Calculated properties

## zinc-blende CdTe [F-43m], P_i, dopant-favourable growth limit, μ_P − μ_P(elemental) = 0 eV
r²SCAN+rVV10 with HSE06 band edges results
remark: a lower state may be missing; not checked against measurements
formation energy in the +3 charge state with the Fermi level at the valence band maximum: 1.80 eV
formation energy in the +2 charge state with the Fermi level at the valence band maximum: 1.75 eV
formation energy in the +1 charge state with the Fermi level at the valence band maximum: 1.78 eV
formation energy in the 0 charge state with the Fermi level at the valence band maximum: 2.63 eV
formation energy in the -1 charge state with the Fermi level at the valence band maximum: 3.74 eV
formation energy for EF in the middle of the band gap: 2.56 eV

## reaction of the OH⁻ anion with Ge(OH)–OGeOH (model compound for GeO) that cleaves the Ge–O linkage in water, 3 extra explicit H2O, [etchant] = 1 M, associative pathway
LC-ωPBE-D3(BJ)/SMD//B3LYP-D4 results
remark: this method missed its lab check
relative Gibbs energy of the pre-reactive complex (25 °C, separated reactants as zero): 19.6 kJ mol⁻¹
ΔG‡(TS1) vs. separated reactants (Ge–O formation + H transfer, 25 °C): 17.9 kJ mol⁻¹
relative free energy ΔG of the adduct IM1 at 25 °C (separated reactants taken as zero): -52.3 kJ mol⁻¹
G_rel of the 2nd TS (2 H transfers, T = 25 °C, zero at isolated reactants): 2.3 kJ mol⁻¹
relative Gibbs energy of the adduct INT2 (25 °C, separated reactants as zero): -6.0 kJ mol⁻¹
free energy of the third transition state (Ge-O bond breaking) with respect to the isolated reactants at 25 °C: 22.7 kJ mol⁻¹

## anatase TiO2(001) with 4.7 terminal OH groups per nm², hydroxylated, etch step *Ti + *OH + HI(g) → *Ti-I + H2O(g) (HI turning OH into H2O), in-plane supercell area: 1.28 nm2
r²SCAN+rVV10 results
remark: not checked against measurements; a barrierless path may exist; a better way to the gas may need less; a higher saddle may lie on the way; the saddle covers only a later part of the step; the saddle may be that of another motion
overall energy barrier, desorption included (largest energy rise from any state to any later state): 1.76 eV

## CuAu-I ordered InGaAs2 [P-4m2], Rh on Ga's site, net spin 1 μB at charge +1 and 2 μB at charge 0
HISS results
remark: the spin is unsure; such values missed their lab check
ħΩ (charge +1, +1/0 configuration coordinate): 13 meV
Franck–Condon energy EFC in final charge state 0, from the ground-state geometry of initial charge state +1: 0.18 eV
Huang–Rhys factor in charge state 0, starting from the geometry of charge state +1: 12
ħΩ (charge 0, +1/0 configuration coordinate): 14 meV
0 K emission peak width (FWHM) for capture of a CBM electron by the +1 charge state: 0.12 eV

## amorphous oxide with a metal composition of In:Ga:Zn = 5:1:6, Ga atom (neighbours O at 1.85, 1.86 and 1.93 Å; H at 1.58 Å; nearest metal In at 3.05 Å; 1.58 Å from the defect) at an O vacancy holding one H (charge +1; as H on metal; the missing O was bonded to 2 In and 1 Ga; nearest metals Ga at 1.8 Å, In at 2.5 Å, In at 2.5 Å, Zn at 3.2 Å and In at 3.6 Å)
r2SCAN results
remark: not checked against measurements; a learned potential made the glass; without the cell's charged background, about 0.2 eV higher per unit of positive charge; with the core hole its sign may differ
initial-state ΔBE(Ga 1s) vs. the Ga mean in the defect-free film: 0.32 eV
Ga 1s binding energy shift without final-state effects, relative to the same atom in the absence of the defect: 0.25 eV

## beta-Si3N4, Pb_Si, charge -1, spin 1/2, about Cs symmetry, nucleus: N with 2 Si at 1.66 Å and 1 Pb at 2.13 Å, 2.13 Å from the atom with the most spin
DD-PBE0 on HSE06 geometries results
remark: this charge is never the stable one
¹⁴N isotropic hyperfine coupling constant: 36.5 MHz
¹⁴N anisotropic hyperfine constant b (A∥ = a + 2b): 5.11 MHz
¹⁴N quadrupole coupling constant e²qQ/h: -2.08 MHz
spin density integrated over the atom's Voronoi cell: 0.096 electrons

## α-cristobalite SiO2(101) with 4.9 single silanols per nm², band of the Si-O stretch of OH bonded to Si (mixed with the motion of the slab's own bonds; 5 modes per cell) at the reacting site after the step O-SiMe3* + Si2Cl6 → O-Si(SiCl3)Cl2* + SiMe3Cl (earlier: SiMe3(NMe2) binds at O-H and loses NMe2 as HNMe2; SiCl3 = trichlorosilyl), 1.6 nm² cell
r²SCAN+rVV10 results
remark: not checked against measurements; the product may have lower forms
IR band intensity per simulation cell (electric field along the surface normal): 140 km/mol

## Pd atom inserted into amorphous Hf41Si11N48, inserted into the largest voids, then relaxed, average over sites
RPBE on r²SCAN geometries results
remark: not checked against measurements; a learned potential made the glass
solution energy relative to bulk Pd: -0.36 eV

## gaseous MoO2Cl(NH2), name: amidochlorodioxomolybdenum
binary-encounter-Bethe (BEB) theory on G0W0 levels//ωB97X-D3(BJ) results
remark: not checked against measurements
maximum total EI cross section: 13.3 Å²
electron energy E_max at peak ionization cross section: 84 eV

## RhAl [Pm-3m], Pt diffusing by the vacancy mechanism, occupying the Rh lattice site, associated with a missing Rh atom
r2SCAN results
remark: this method missed its lab check; an upper bound
extrinsic diffusion activation energy (fixed vacancy concentration): 3.40 eV

## parallel bilayer of CdI2-type CaBr2 sliding from AbC AbC to AbC BcA stacking, registry given bottom first, anions in caps
optB86b-vdW results
remark: not checked against measurements; sensitive to the choice of valence shells
interlayer binding energy (in AbC BcA stacking): 13.56 meV/Å²
barrier for layer sliding away from the AbC BcA registry: 15.54 meV per unit cell
sliding barrier per area (out of AbC BcA stacking): 1.015 meV/Å²
sliding barrier out of AbC AbC stacking: 14.85 meV per unit cell
peak interlayer shear stress (out of AbC BcA stacking): 211 MPa

## OH/H-terminated Ge(100)-(2×1) (one of each per dimer, all OH on the same side of the dimer row), Hf atom (in C11H24HfN3; bonded to 3 N and 5 C, and to O of the surface) of reacted HfCp(NMe2)3 (turned into C11H24HfN3 (with H from the slab, on O)), surface concentration Γ = 0.78 nm⁻²
HSE06 ΔSCF on r²SCAN+rVV10 geometries results
remark: its lab check passed, but had no case like this; its calibration, in a metal, may not carry over; other products may be lower; less sure for a transition metal in a compound
binding energy Eb of the hafnium 4f7/2 level with respect to the vacuum level of the surface without adsorbates (calibrated to one measured line): 20.11 eV

## an N vacancy with added H near the interface of SiO2 on the polar faces of GaN, 1.3 Å into the GaN from interface 1, the Ga face, (0001), of GaN against SiO2
r2SCAN results
remark: one site in one model; the defect moves or rebonds away from this site; includes a wider rearrangement of the stack; its depth differs with its charge; not checked against measurements
E_bind(H) w.r.t. H_i 4.8 Å into GaN, positive if bound, EF at CBM(GaN): 2.98 eV

## Mo [Im-3m], Ti-F pair (Ti on Mo's site and F off-centre on a vacant Mo site), 108-atom host supercell
PBEsol on rescaled r²SCAN geometries results
remark: the same calculation in r2SCAN missed its lab check on indium's pairs in Cu and Ag; may include binding to the vacancy beside F
maximum binding energy among the configurations examined (attraction positive): 0.374 eV

## non-crystalline HfO2 layer over a non-crystalline InGa3Zn2O8 underlayer, O vacancy with added H (charge +3; 4.2 Å into the amorphous InGa3Zn2O8 from the interface; nearest its centre are H at 0.0 Å, O at 1.0 Å and Ga at 2.4 Å) in a stack
PBEsol on HSE06 geometries results
remark: atoms' shifts narrowly missed their lab check; one small model of the interface; includes a wider rearrangement of the stack; atoms move off their sites; the passivant doesn't stay bonded at the defect
defect-induced initial-state O 1s CLS of a single atom at 1.0 Å from the centre of the defect: 1.63 eV
defect-induced initial-state Ga 2p CLS of a single atom at 2.4 Å from the centre of the defect: 0.94 eV
defect-induced initial-state O 1s CLS of a single atom at 2.4 Å from the centre of the defect: 0.63 eV
defect-induced initial-state Zn 2p CLS of a single atom at 2.5 Å from the centre of the defect: 0.60 eV
change in O 1s binding energy on introducing the defect (initial-state model, single atom, lower in value of 2 kinds of site 2.5 Å from the defect centre): 0.36 eV
defect-induced initial-state O 1s binding-energy shift for one atom 2.5 Å from the defect center (higher-valued of 2 site types at that distance): 0.87 eV

## non-crystalline SiO2 layer over a non-crystalline InGaZnO4 underlayer, Ga atom (bonded to 4 O at 1.80 to 2.03 Å; 2.8 Å from the defect's centre; 3.5 Å into the amorphous InGaZnO4 from the interface) at an O vacancy with 2 N in place of 2 O beside it (charge +5; spin moment 1 μB; 1.4 Å into the amorphous InGaZnO4 from the interface) in a stack
HSE06 results
remark: one small model of the interface; includes a wider rearrangement of the stack; an unsure alignment; atoms move off their sites; the defect has rebonded away from its first site
IAO partial charge on Ga in the ground state: 1.11 e

## α-Al2O3 [R-3c], Mg_Al-La_Al, lowest-energy structure taken separately for each charge
DD-r²SCAN results
remark: not checked against measurements
minimum eigenvalue of the elastic dipole tensor P(q = -1), electron chemical potential at the VBM (positive for a defect that expands the host): 19.1 eV
P2 (principal elastic dipole components ordered P1 ≤ P2 ≤ P3, positive = expansive), q = -1, EF = E_VBM: 46.8 eV
maximum eigenvalue of the elastic dipole tensor Pij for q = -1 and EF = E_VBM (positive = expansive): 49.2 eV

## VAl3 [I4/mmm], D022 structure, in shear on (010) along [100], other stresses relaxed
r2SCAN results
relative volume change at 1.4% shear strain: 0.0 %
relative volume change at 3.5% shear strain: 0.2 %
relative volume change at 7% shear strain: 0.6 %
relative volume change at 10.5% shear strain: 1.3 %
relative volume change at 14% shear strain: 2.3 %
relative volume change at 17.5% shear strain: 3.5 %

## hexagonal La2O3 [P-3m1], Al on La's site next to a vacancy of O, charge -2, spin 1, on the O site with 4 La at a mean 2.39 Å, about C1 symmetry, nucleus: La with 7 O at 2.32 to 2.73 Å, 6.76 Å from the atom with the most spin
HSE06 results
remark: the ground state is unsure; probably depends on the cell's size
spin density integrated over the atom's Voronoi cell: 0.008 electrons
s contribution to the site's PAW-sphere spin magnetisation: 0.001 electrons
atomic d spin population ρd (PAW sphere): 0.004 electrons
f-projected spin magnetization within the atom's PAW sphere: 0.003 electrons

## ZrSiO4 [I4_1/amd], Cr_Zr
G0W0 from r²SCAN + r²SCAN relaxation energies results
remark: less sure for a partly filled d or f shell; the carriers may be the host's own; a charge may not be stable; the host's gap may be too narrow; a doubtful quasiparticle; not converged with the cell's size; not checked against measurements
charge-state transition level (2+/1+) referenced to the VBM: 0.63 eV

## substitutional Ir on one Si site 4.5 Å below the Si-terminated IrSi(011) surface, indexed with b < a < c
r²SCAN+rVV10 on rescaled rev-vdW-DF2 geometries results
remark: the same calculation in rev-vdW-DF2 missed its lab check on pure metals; a whole plane shifted sideways, so it may depend on the slab's size
energy to replace one silicon atom with iridium using the elemental solids as reservoirs: 3.37 eV

## amorphous SiOCN containing 11 atomic percent hydrogen (modeled as Si40O40N18C10H14), reaction Si-C + CH3OH → Si-OCH3 + H-C of one molecule with one Si-C bond, single representative site, bond length 1.88 Å, nearest neighbors 2 O, 1 N and 1 C for the attacked Si and 2 H and 2 Si for the leaving C, whose other bonds lie at 106°, 106° and 129° to the breaking bond
PBE0-D3(BJ) on r²SCAN+rVV10 geometries results
remark: barely checked against measurements; the glass is a bond-switching model; probably about 0.2 eV too low, to judge by coupled cluster on molecules
saddle-point energy (isolated molecule + pristine glass taken as zero): 1.96 eV
ETS − E(lowest state of the molecule beside the bond): 1.90 eV

## amorphous ternary oxide containing indium and zinc in a mole ratio of 5 to 1, O atom (bonded to 4 In; 3.28 Å from the defect) at an O vacancy (charge +2; the missing O was bonded to 3 In and 1 Zn; nearest metals In at 2.2 Å, In at 2.3 Å, Zn at 2.7 Å, In at 2.7 Å and In at 3.4 Å)
r2SCAN results
remark: such values missed their lab check; a learned potential made the glass
¹⁷O C_Q: -2.25 MHz
quadrupole asymmetry parameter η: 0.76

## bare TiN(100), one impact of a neutral 15 eV Ar atom, incident along the normal, aimed at a point 0.1 Å from the highest atom, which is N, on a line that passes 0.10 Å from N at the top and 0.10 Å from Ti 2.2 Å below the top, slab at 0 K, depths below the host's highest atom, negative above it
r²SCAN molecular dynamics results
remark: one trajectory, not a mean
projectile–nearest-atom separation at 1.3 fs: 3.59 Å
projectile–nearest-atom separation at 8.9 fs: 2.94 Å
projectile–nearest-atom separation at 16.7 fs: 2.32 Å
projectile–nearest-atom separation at 25.2 fs: 1.87 Å
projectile–nearest-atom separation at 44.6 fs: 1.78 Å
projectile–nearest-atom separation at 47.2 fs: 1.77 Å

## SiH2 adsorbed on Ru/Si-terminated CsCl-type RuSi(110) precovered with 15.4 F per nm², 0.97 nm² cell
rev-vdW-DF2 results
remark: this method missed its lab check on clean surfaces; the surface itself rearranges; the layer rearranges into a lower form than its reference; the search may have missed a lower arrangement of the layer; may include a further rebuilding of the surface; the layer is metastable
formation energy with SiH4(g) and H2(g) as reference states: 0.11 eV
adsorption energy relative to that on the clean surface (positive = destabilized): 0.92 eV

## P63mc phase of ZnO incorporating 2.6×10²¹ Ti atoms per cm³ in place of 6.25% of its Zn atoms, supercell with periodic neutral dopants, lattice constants from r2SCAN for the undoped host, m site, no spin-orbit
r2SCAN results
remark: the same calculation in HSE06 missed its lab check; another form is close in energy, and other methods may prefer it
conductivity effective mass along c (pristine host, rigid-band model, same electron density): 0.570 m0
Drude effective mass transverse to the c axis of the dopant-free host with the same number of electrons in rigid bands: 0.592 m0

## gas-phase formation of SiF3I and SiH2FI from SiF4 and SiH2I2 via ligand exchange
ωB97M-V//ωB97X-D3(BJ) results
remark: not checked against measurements
heat of reaction ΔH at 298 K: 23.4 kJ mol⁻¹
ΔrG(100 °C, 1 bar): 15.7 kJ mol⁻¹
ΔrG(200 °C, 1 bar): 13.4 kJ mol⁻¹
ΔrG(300 °C, 1 bar): 11.0 kJ mol⁻¹
ΔrG(400 °C, 1 bar): 8.7 kJ mol⁻¹

## cubic Y2O3 [Ia-3], interstitial Sb (Sb_i) diffusion, path: the lowest for long-range travel, charge -1
r2SCAN results
remark: a rival form or path lies close; not checked against measurements
ΔP_min, lowest principal value of the transition-state elastic dipole tensor less the orientational average of the ground-state one (P > 0 for expansion): -15.1 eV
ΔP2 (ΔP1 ≤ ΔP2 ≤ ΔP3), principal values of the saddle-point elastic dipole minus the orientation-averaged ground-state dipole, positive = expansive: -1.9 eV
largest principal value of the saddle-point elastic dipole tensor relative to the orientationally averaged ground-state dipole tensor (positive for lattice expansion): 11.6 eV

## pristine Ru(0001) slab, gain peak (mostly the C-H stretch of CH3 bonded to Ru and Si; the lower in wavenumber of 2 such) in the infrared difference spectrum (after less before, reacting groups only, field normal to the surface, 20 cm-1 line width) of the step SiHMe3 → SiMe3* + H*, slab model with a cell area of 1.0 nm²
r²SCAN+rVV10 results
remark: not checked against measurements; the product may have lower forms
IR intensity gain per cell, expressed as a single line of equal peak height: 1.5 km/mol

## amorphous In-Ga oxide (In:Ga = 1:2), Ga atom (bonded to 5 O; 2.63 Å from the defect) at an O vacancy (charge 0; the missing O was bonded to 2 Ga; nearest metals Ga at 1.6 Å, Ga at 1.7 Å, Ga at 2.6 Å, In at 3.3 Å and In at 3.5 Å)
HSE06 on r²SCAN geometries results
remark: such values missed their lab check; a learned potential made the glass
NQCC C_Q for Ga-71: 17.7 MHz

## bare monoclinic ZrO2(-111), C atom (bonded to 3 H and N; one of 6 alike) of intact adsorbed ZrCp(NMe2)3, coverage 0.75 per nm²
r²SCAN on r²SCAN+rVV10 geometries results
net Bader charge of the carbon atom in the ground state: 0.33 e
final-state Bader charge of C, including the core-hole charge: -0.79 e
ΔN_Bader of the adsorbate (core-hole state minus ground state, overestimates charge transfer): 0.15
range of initial-state C 1s core-level shifts among like atoms (max − min): 0.38 eV

## a single Sb adatom on bare RuAl(110)
rev-vdW-DF2 results
remark: the same calculation in r2SCAN+rVV10 missed its lab check on barriers
hopping diffusion barrier E_hop along the lowest-barrier direction: 0.672 eV